Calculated properties

low-density non-crystalline InGaZnO4 (mass density 5.24 g/cm³), In atom (bonded to 4 O; to 5 O without the defect; 2.46 Å from the defect) at an O vacancy (charge 0; the missing O was bonded to 1 In, 2 Ga and 1 Zn; nearest metals Zn at 1.7 Å, Ga at 1.8 Å, Ga at 1.9 Å, In at 2.5 Å and Zn at 3.7 Å) by DFT-r2SCAN (remark: not checked against measurements; a learned potential made the glass; with the core hole its sign may differ) => initial-state In 1s binding-energy shift (relative to its element's mean in the defect-free film) 0.17 eV, initial-state In 1s binding-energy shift (relative to the same atom without the defect) 0.20 eV